Simulation summary

monoclinic C4Hf5N [C2/m], (100) facet, 18.7-Å-thick slab by HISS → calculated band gap E_g 0.00 eV
MoW2Ni3P3 [Amm2] by HSE06 → formation energy -0.46 eV per atom